{"compound": "InGaSSe", "space_group": "R3m", "system": "sheet, 1 layer", "method": "PET-MAD-S 1.6+D3(BJ) (machine-learned potential)", "cleavage energy [J/m²]": 0.3}
{"compound": "antimony tribromide (SbBr3)", "space_group": "C2/m, #12", "system": "free-standing 2D crystal, 1-layer-thick film", "method": "optB88-vdW", "cleavage energy [J/m²]": 0.3}
{"compound": "GaS", "space_group": "R-3m", "system": "sheet, 2 layers", "method": "PBE+D3(BJ)", "cleavage energy [J/m²]": 0.3}
{"compound": "indium monosulfide (InS)", "space_group": "C2/m, #12", "system": "free-standing 2D crystal, 1-layer-thick film", "method": "r2SCAN+D4", "cleavage energy [J/m²]": 0.4}